Computed values

crystal; symmetry; method; result
tetragonal Mg2ZnIn intermetallic; No. 139; r2SCAN meta-GGA; "size of the Zn NMR quadrupolar coupling CQ 2.02 MHz; highest ν_NQR(Zn) 0.606 MHz; zz component of the In electric-field-gradient tensor in its principal axis system -3.47 ×10²¹ V/m²; electric field gradient asymmetry η at the indium nucleus 0.00; size of the In NMR quadrupolar coupling CQ 64.8 MHz; highest ν_NQR(In) 10.8 MHz"
tetragonal ScMgPt2 intermetallic; No. 123; r2SCAN meta-GGA; "Sc 3d orbital occupancy per atom 1.9; normalized first moment of the occupied Sc 3d projected density of states about EF -3.23 eV; Pt 5d orbital occupancy per atom 9.2; normalized first moment of the occupied Pt 5d projected density of states about EF -3.76 eV"
tetragonal U2Pd2In intermetallic; No. 127; r2SCAN meta-GGA; ρλ figure of merit along the worst transport axis 24.0 ×10⁻¹⁶ Ω m²
Y3RuIn5; P-62m; r2SCAN meta-GGA; "λ_dip (reflectance) 460 nm; reflectance R(λ_dip) 47 %"
TiCoNi2; Amm2; r2SCAN meta-GGA; net spin moment 0.2 μB/atom
orthorhombic Mg2CdS3 (magnesium cadmium sulfide); No. 43; r2SCAN meta-GGA; conduction-band effective mass 0.27 m₀
monoclinic Li4BiNiO6 (lithium bismuth nickel oxide); No. 5; r2SCAN+U; "distance between the nearest nickel and oxygen atoms 1.88 Å; distance between the nearest lithium and oxygen atoms 2.03 Å; distance between the nearest bismuth and oxygen atoms 2.07 Å"
rhombohedral KAuF6 (potassium gold fluoride); No. 166; r2SCAN meta-GGA; bulk modulus 22 GPa
tetragonal Ba5Ga2As (barium gallium arsenide); No. 140; r2SCAN meta-GGA; "Ba 5d partial density of states at the Fermi level per eV per Ba atom 0.43; Ga 4s partial density of states at the Fermi level per eV per Ga atom 0.017; Ga 4p partial density of states at the Fermi level per eV per Ga atom 0.51; As 4s partial density of states at the Fermi level per eV per As atom 0.004; As 4p partial density of states at the Fermi level per eV per As atom 0.054"
monoclinic C11H21NO4; No. 4; r2SCAN+rVV10; E_form -0.4 eV/atom
monoclinic Li2ThGeSe4; No. 10; r2SCAN + spin-orbit coupling; "SOC-induced valence-band spin splitting 0.00 meV; spin-splitting parameter α of the valence band 0.00 eV Å; energy separation of the spin-split conduction bands 0.00 meV; conduction-band spin-splitting constant α 0.00 eV Å"
cubic Rb2NaMnBr6 (rubidium sodium manganese bromide); No. 225; r2SCAN+U+rVV10; "Drude plasma energy ħΩ_p 0.87 eV; root-mean-square Fermi velocity 1.31 ×10⁵ m/s; ρλ 109 ×10⁻¹⁶ Ω m²; spin polarization P of the electric current 100 %"
tetragonal CsRb2CdBr5 (cesium rubidium cadmium bromide); No. 140; r2SCAN+rVV10; E(VB) − E(VB−1) 0.01 eV
Ba2Pd12Si7; P-6; r2SCAN meta-GGA; "Im ε_inter at ħω = 0.5 eV 82; Im ε_inter at ħω = 0.75 eV 60; Im ε_inter at ħω = 1 eV 45; Im ε_inter at ħω = 1.25 eV 32; Im ε_inter at ħω = 1.5 eV 24; Im ε_inter at ħω = 2 eV 16"
monoclinic Ba3AgO (barium silver oxide); No. 12; r2SCAN+rVV10; "distance between the nearest barium and oxygen atoms 2.50 Å; distance between the nearest barium and silver atoms 3.36 Å"
orthorhombic Zr2Zn3 intermetallic; No. 63; r2SCAN meta-GGA; net spin moment 0.0 μB/atom